Simulation summary

Formula  Space group  Case  Theory  Result
Si₃Sn  R3  point defect As(Sn) (site 3 of 3), 1 in 6  PET-MAD-S 1.6 (machine-learned potential)  substitution energy -0.01 eV
beta-AuSe  C2/m  neutral Se-on-Au antisite (2-fold site), 36-atom cell, Se-rich  PBE+D3(BJ)  formation energy 0.46 eV